formula; space group; method; average volume per atom [Å³ per atom]
AcVO₄; I4₁/amd; r2SCAN; 16.3
RbLaCu₂O₄; P4/mmm; r2SCAN; 14.7
LiCeCuP₂; P3m1; r2SCAN; 18.1
K₃LuBr₆; C2/c; r2SCAN+rVV10; 33.8